{"formula": "baddeleyite (zirconia)", "case": "V_Zr, charge -3, spin 1/2, about C1 symmetry, nucleus: Zr with 7 O at 2.07 to 2.25 Å, 3.2 Å from the atom with the most spin", "xc": "DD-PBE0 on HSE06 geometries", "remark": "this charge is never the stable one", "C_Q(⁹¹Zr) [MHz]": -20.0, "net spin within the atom's Voronoi cell [electrons]": -0.003}
{"formula": "R3m-phase InGaZnO4 doped on the Zn site at Nb/(Nb + Zn) = 25 at.% (3.1×10²¹ Nb atoms/cm³)", "case": "crystalline, separate Ga and Zn layers, periodic dopants (q = 0), undoped r2SCAN cell, w/o SOC", "xc": "HSE06 on r2SCAN geometries", "remark": "this method missed its lab check", "electron Drude effective mass [m0]": 0.613, "unscreened plasma frequency [eV]": 2.63}